Computed values

H-covered (110) surface of diamond, reaction NH2(g) + H* → NH3(g) (abstraction by a radical) at a surface C atom, 1.07 nm² cell / r2SCAN+rVV10 / transition-state Bader charge of the reacting C atom -0.09 e / transition-state Bader charge of the reacting H atom 0.20 e / transition-state Bader charge of the reacting N atom -0.88 e